| Crystal | Space group | System | Functional | Remark | Result |
|---|---|---|---|---|---|
| Sr3Al2MoO9 | P-3m1, trigonal | - | r²SCAN | - | hole polaron mass 3.7 m_e |
| CsAuC2 | P4/mmm | - | r²SCAN | - | field gradient Vzz (Au) -102 ×10²¹ V/m²; field gradient's asymmetry (Au) 0.00 |
| CdSnxGe1−xAs2 (x = 0.35) | I-42d, tetragonal | disordered solid solution | HSE06 | - | calculated band gap 0.39 eV |
| YZr2Co2 | I4/mmm, tetragonal | - | r²SCAN | The state that began with all its spins parallel has lost its moments, and lies 2.8 meV per spin above this order in r2SCAN, which is far less than parallel spins do in the model. So its spins don't follow the model, and none of these values can be relied on | mean spins by Hirshfeld partitioning (Co) 0.56 μB |
| La2Ni3PtGa4 | P-4m2 | - | r²SCAN | - | field gradient Vzz (Pt) 6.09 ×10²¹ V/m²; field gradient's asymmetry (Pt) 0.00 |
| Zr8Co3Au | C222, orthorhombic | Au-197 Mossbauer data | r²SCAN | - | quadrupole splitting (Au) 0.98 mm/s; field gradient Vzz (Au) 8.02 ×10²¹ V/m²; field gradient's asymmetry (Au) 0.98 |
| Na5CrCl8 | Cmmm | - | r²SCAN with spin–orbit coupling | - | magnetic anisotropy constant 0.0001 MJ/m³; magnetic anisotropy energy 0.0003 meV per magnetic atom |
| BaPt2Si4 | I4/mmm, tetragonal | - | r²SCAN | - | field gradient's asymmetry (Si) 0.31 |
| Au2S | Pn-3m, cubic | conduction electrons | HSE06 with spin–orbit coupling | - | highest power factor over relaxation time (with a coefficient of at least 100 microvolt per K, 300 K) 4.5 ×10¹⁰ W/(m K² s) |
| orthorhombic BaSi2 | Pnma | - | HSE06 with spin–orbit coupling | - | undoped conductivity over relaxation time (a, 600 K) 3.5e-05 ×10¹⁸ per Ω m s; undoped conductivity over relaxation time (b, 600 K) 2.8e-05 ×10¹⁸ per Ω m s; undoped conductivity over relaxation time (b, 900 K) 0.0033 ×10¹⁸ per Ω m s; undoped conductivity over relaxation time (c, 600 K) 2.7e-05 ×10¹⁸ per Ω m s |
| Pr2US5 | Pnma | - | r²SCAN | 4f levels left out | formation energy with spin-orbit coupling -2.215 eV/atom |
| C26H16N8O2 | P-1, triclinic | - | r²SCAN+rVV10 shifted to the HSE06 gap | - | direct absorption at 589 nm 23 per μm |